DFT results

At the r2SCAN level, Si substituting for Ge (9-fold site) in CuCo2Ge2 (P2/c) (1 in 12) shows a unit-cell edge length a of 3.831 Å, a unit-cell edge length b of 6.601 Å, a c-axis lattice parameter of 4.943 Å, a mean distance between the dopant and its 9 nearest neighbours of 2.468 Å and an atomic volume change ΔΩ/Ω0 of -0.640 %.
According to r2SCAN, a substitutional gallium impurity at the zinc site (site 5 of 5) in Mg3Zn5S5Te3 (P3m1, trigonal) (1/15 substitution) has a unit-cell edge length a of 4.076 Å, a c-axis lattice parameter of 26.98 Å, a mean distance between the dopant and its 4 nearest neighbours of 2.713 Å and an atomic volume change ΔΩ/Ω0 of 0.498 %.
According to HSE06, a substitutional bismuth impurity at the gallium site in hexagonal gallium phosphide (with 12.5% bismuth) has a unit-cell edge length a of 3.886 Å, a c-axis lattice parameter of 6.556 Å, a mean distance between the dopant and its 4 nearest neighbours of 2.694 Å and an atomic volume change ΔΩ/Ω0 of 5.146 %.
According to r2SCAN, a substitutional iron impurity at the iridium site in iridium diphosphide (IrP2) (P21/c, monoclinic) (1/12 substitution) has a unit-cell edge length a of 5.742 Å, a unit-cell edge length b of 5.789 Å, a c-axis lattice parameter of 5.845 Å, a mean distance between the dopant and its 6 nearest neighbours of 2.275 Å and an atomic volume change ΔΩ/Ω0 of -1.163 %.